First-principles data

HSE06 on r²SCAN geometries run on F-43m InSb containing 4.5×10²⁰ cm⁻³ of Al_In defects (3.12% of In sites), neutral dopants in a periodic supercell, lattice constants fixed at the undoped r2SCAN+rVV10 values, without SOC (remark: this method missed its lab check) finished: calculated shift in bandgap energy from the undoped to the doped crystal (host-like band edges) = 0.020 eV
HSE06 on r²SCAN geometries run on F-43m InSb containing 4.5×10²⁰ cm⁻³ of B_In defects (3.12% of In sites), neutral dopants in a periodic supercell, lattice constants fixed at the undoped r2SCAN+rVV10 values, without SOC (remark: this method missed its lab check) finished: calculated shift in bandgap energy from the undoped to the doped crystal (host-like band edges) = -0.150 eV
LAK on r²SCAN geometries run on F-43m GaAs containing 6.9×10²⁰ cm⁻³ of Hg_Ga defects (3.12% of Ga sites), neutral dopants in a periodic supercell, undoped r2SCAN lattice parameters, without SOC (remark: the same calculation in HSE06 missed its lab check) finished: calculated shift in bandgap energy from the undoped to the doped crystal (host-like band edges) = -0.137 eV